Calculated properties

| Compound | Space group | System | Functional | Remark | Result |
|---|---|---|---|---|---|
| amorphous In-Ga-Zn oxide (In:Ga:Zn = 1:3:6) | - | O atom (bonded to 1 In, 1 Ga and 2 Zn; 2.61 Å from the defect) at an O vacancy holding two H (charge 0; as two H on metals; the missing O was bonded to 1 In, 1 Ga and 1 Zn; nearest metals Ga at 2.2 Å, Zn at 2.2 Å, In at 2.3 Å, Zn at 3.3 Å and Zn at 3.5 Å) | HSE06 on r2SCAN geometries | such values missed their lab check; a learned potential made the glass | ¹⁷O quadrupolar coupling constant C_Q 2.97 MHz |
| regular Si–O bond near the a-SiO2/a-InGaZnO4 interface (model 2) | - | 2.1 Å into the amorphous SiO2 from interface 1, total charge 0, reaction: Si-O + H2 → Si-H + H-O | r²SCAN | one path at one site in one model; may include a change elsewhere in the stack; the reactants have a lower arrangement; not checked against measurements | energy barrier from the initial state to the transition state 2.49 eV; ΔE = E_final − E_initial 1.53 eV |
| cubic Y2O3 | Ia-3 | F on O's site next to a vacancy of O, charge +1, atom: O with 4 Y at 2.22 to 2.32 Å, 2.9 Å from the defect | r²SCAN | - | O Bader charge q (ground state) -1.47 e; change in O Bader charge relative to the perfect crystal 0.00 e |
| Hf6PtAl2 | P-62m | r2SCAN structure | HSE06 + Boltzmann transport with a constant relaxation time | the same calculation in r2SCAN missed its lab check on Hall coefficients for a constant mean free path; so anisotropic that a polycrystal's value can lie far from the mean | 295 K ordinary Hall coeff. (low field, B along a, − for electrons, + for holes) -3.00 ×10⁻¹⁰ m³/C; ordinary weak-field Hall coefficient at 295 K with the field along the c axis (negative for electron-like carriers) 15.2 ×10⁻¹⁰ m³/C; direction-averaged initial slope dρ_H/dB of the ordinary Hall resistivity at 295 K (negative if electron-like) 3.08 ×10⁻¹⁰ m³/C |
| bond scission of adsorbed CH2NCH that gives CH2N* and CH* on Si-terminated WSi2(112) with the tetragonal crystal structure | - | - | RPBE//rev-vdW-DF2 | not checked against measurements; the surface itself rearranges | reaction energy for separately adsorbed reactants and products -0.52 eV |
| aqueous [Sn(H2O)5]²⁺ | - | roughly square pyramidal, singlet | ωB97M-V/SMD//B3LYP-D4 with no outer waters | - | intrinsic atomic orbital (IAO) charge of the Sn atom 1.26 e; mean IAO partial charge on the H₂O ligands 0.15 e; intrinsic atomic orbital (IAO) charge of the most positive hydrogen 0.440 e |
| SnO2:Nb (P42/mnm, 2.08% of Sn sites, [Nb] = 5.7×10²⁰ cm⁻³) | - | periodic array of neutral dopants, at the undoped r2SCAN lattice, no spin-orbit coupling | TASK on r2SCAN geometries | the same calculation in HSE06 missed its lab check; dopant states pin the Fermi level, so the carrier count is an estimate | theoretical shift in bandgap energy from the undoped to the doped crystal (host-like band edges) 0.063 eV |
| aqueous cleavage of the Si-O bond of Si(OPO(OH)2)(OSiH3)2-OSiH3 (a cluster model of SiO2) by water | - | 3 further explicit waters, in pure water, associative path | r2SCAN-D4/SMD//B3LYP-D4 | this method missed its lab check | Gibbs free energy of association of the separated reactants into the reactant complex at 25 °C -30.6 kJ/mol; free energy of the Si–O bond-forming transition state TS1 relative to the isolated reactants at 25 °C 17.0 kJ/mol; Gibbs free energy of the first intermediate (adduct) relative to the separated reactants at 25 °C 14.5 kJ/mol; G_rel of the 2nd TS (H transfer, 25 °C, reference: reactants at infinite separation) 14.7 kJ/mol; G_rel of intermediate 2 (adduct, 25 °C, reference: reactants at infinite separation) 14.1 kJ/mol; G_rel of the 3rd intermediate (adduct, T = 25 °C, zero at isolated reactants) 30.5 kJ/mol |
| a-SiO2 with 4.1 surface OH sites per nm² | - | etch step (*O)2SiF2 + MeOH(g) → (*O)SiF2(OCH3) + *OH (MeOH breaking the Si-O back bond; once the site has reacted with 1 HF), at the Si that starts bonded to F at 1.57, F at 1.58, O at 1.59 and O at 1.61 Å, whose 1.61 Å bond breaks, 1.45 nm² cell | r2SCAN+rVV10 | one patch of a glass that a learned potential made; one site of one small amorphous model; the surface is metastable, as it has a lower form; charges from the smooth valence density | net atomic charge of the reacting Si in the TS from Bader analysis 3.27 e; net atomic charge of the reacting H in the TS from Bader analysis 0.67 e |
| W-substituted SrTiO3 perovskite (1 W replacing Ti, 1 Sr vacancy, 4-f.u. cell) | - | lowest arrangement found, stress-free, space group P1 | HSE06 on r2SCAN+rVV10 geometries | not checked against measurements | theoretical band gap 2.62 eV |
| gaseous [LiCl]2 | - | name: lithium chloride dimer | ωB97M-V//ωB97X-D3(BJ) | - | ΔE_relax (cation, neutral geometry → cation geometry) -1.20 eV |
| interstitial Si inside the layer in free-standing monolayer 2H-MoS2 | - | - | dielectric-dependent range-separated hybrid r2SCAN | - | preferred charge state when the Fermi level lies at the middle of the band gap 0.00 e; maximum stable charge state 1 e; most negative stable charge state -1 e |
| gas-phase dissociation Co(NH2)(chd)⁻ → Co(NH2)⁻ + chd | - | chd: 1,3-cyclohexadiene | ωB97M-V//ωB97X-D3(BJ) | not checked against measurements; a ground state's spin is unsure | 0 K dissociation energy 1.40 eV |
| the reaction 3/4 TiSi2(s) + SiHCl3(g) → 5/2 Si(s) + 3/4 TiCl4(g) + 1/2 H2(g) | - | - | r2SCAN+rVV10//rev-vdW-DF2 | this method missed its lab check, putting depositions too far uphill | electronic contribution to the reaction energy -0.17 eV; ΔG at 200 °C with each gas at 1 bar -0.30 eV; ΔG at 300 °C with each gas at 1 bar -0.32 eV; ΔG at 400 °C with each gas at 1 bar -0.34 eV |
| a-In2O3 | - | interstitial H (charge +1) | r²SCAN | not checked against measurements; a learned potential made the glass; without the cell's charged background, about 0.2 eV higher per unit of positive charge; with the core hole its sign may differ; some sites aren't minima in HSE06; some sites include a lasting rearrangement of the glass | initial-state O 1s BE shift (avg. over non-OH O within 4 Å of the defect vs. same atoms without it, avg. of 16 sites) 0.08 eV; initial-state O 1s binding energy shift (averaged over non-hydroxyl O within 4 Å of the defect, relative to the same atoms in the defect-free structure, minimum of 16 sites) -0.07 eV; initial-state O 1s binding energy shift (averaged over non-hydroxyl O within 4 Å of the defect, relative to the same atoms in the defect-free structure, maximum of 16 sites) 0.17 eV |
| gas-phase reaction HfCl3(NiPr2) → HfHCl3 + iPrN=CMe2 | - | - | transition-state theory on CCSD(T)//PBE0-D3(BJ) | not checked against measurements; the saddle lies below the separated products | lg(k∞/s⁻¹) at T = 200 °C -6.3; lg(k∞/s⁻¹) at T = 300 °C -2.8; lg(k∞/s⁻¹) at T = 400 °C -0.4 |
| amorphous Ta2O5 film surface with an areal OH density of 4.7/nm² | - | reaction O-H* + SiMe3(NMe2) → O-SiMe3* + HNMe2 (SiMe3(NMe2) = (dimethylamino)trimethylsilane), 1.27 nm² cell | rev-vdW-DF2//r2SCAN+rVV10 | r2SCAN+rVV10 missed its lab check on barriers; a lower path may exist; one patch of a glass that a learned potential made; the slab has a lower form | surface reaction barrier starting from the adsorbed state 0.43 eV; ΔETS (vs. separated reactants) -0.66 eV |
| trisilylamine adsorbed on fluorinated monoclinic HfO2(-111), with 18.3 F per nm² | - | coverage 0.76 per nm², intact | r2SCAN+rVV10 | the surface is metastable, as it has a lower form; a bond of the surface opens | adsorbate charge state from Bader charge analysis (net charge, electron gain negative) 0.14 e; change in vacuum level on adsorption -0.37 eV |
| reaction cyclo[C(C(C)(CH3))CCC(C)CHCH]* → CH3C(C)C(CC)CHCHCC* on Ru(0001) | - | - | harmonic transition-state theory on optB88-vdW//rev-vdW-DF2 | the same calculation in rev-vdW-DF2 missed its lab check on barriers | 200 °C forward rate constant, log10(k/s⁻¹) 4.1; 300 °C forward rate constant, log10(k/s⁻¹) 5.7; 400 °C forward rate constant, log10(k/s⁻¹) 6.9; log10 kr (s⁻¹) for the reverse reaction at 300 °C 5.4 |
| adsorbed H atom on the mixed Ni–Si termination of NiSi(111) in the presence of preadsorbed O (10.4 atoms nm⁻²) | - | 1.16 nm² cell | rev-vdW-DF2 | this method missed its lab check on clean surfaces; the surface itself rearranges; the layer rearranges into a lower form than its reference; the layer has a lower arrangement that the search missed; the search may have missed a lower arrangement of the layer; may include a further rebuilding of the surface | formation energy w.r.t. H2 gas -0.31 eV; change in adsorbate binding energy from the clean surface (positive = weakened, negative = strengthened) 0.30 eV |
| HfF4(100) | - | ligand transfer F* + HCl → Cl* + HF, which hands Cl to a top Hf atom (originally bonded to 6 F), 1.52 nm² cell | r2SCAN+rVV10 | - | difference in zero-point energy between the transition state and the adsorbed state (TS minus adsorbed) -0.06 eV; zero-point energy correction to the transition-state energy, relative to the separated reactants 0.02 eV; zero-point correction to the adsorption energy before reaction 0.08 eV; zero-point energy correction to the reaction energy, from separated reactants to separated products 0.05 eV |
| amorphous InGaZnO4 | - | O atom (bonded to 1 In and 3 Zn at 1.96 to 2.09 Å), defect-free, quenched sample 5 | HSE06 on r2SCAN geometries | such values missed their lab check; a learned potential made the glass | ¹⁷O quadrupolar coupling constant C_Q -2.56 MHz |
| rutile TiO2 with 1 Sn for Ti in 16 formula units | - | stress-free, space group Fmmm, the ideal rutile cell's axes a ≤ b, single domain at 0 K and fixed strain | r2SCAN+rVV10 with PBEsol's Born charges and ε∞ | this method missed its lab check; functionals disagree over twofold along one direction; functionals disagree on whether it's polar; undoped rutile TiO2 comes out much too soft | mean zero-frequency dielectric permittivity ε(0) 560; a-axis static dielectric constant 580; static dielectric constant along b 580; zero-frequency relative permittivity for E ∥ c 520 |
| decomposition of adsorbed SiBr4 to adsorbed SiBr3 and adsorbed Br on silicon-terminated HfSi(210) (indexed with b < c < a) | - | - | harmonic transition-state theory on optB88-vdW//rev-vdW-DF2 | the same calculation in rev-vdW-DF2 missed its lab check on barriers | 200 °C forward rate constant, log10(k/s⁻¹) 11.7; 300 °C forward rate constant, log10(k/s⁻¹) 11.9; 400 °C forward rate constant, log10(k/s⁻¹) 12.0; log10 of the site-normalized backward rate constant in s⁻¹ at unit coverages, 300 °C -10.3; log₁₀ of the surface reaction probability per collision from the gas phase at 300 °C 0.0 |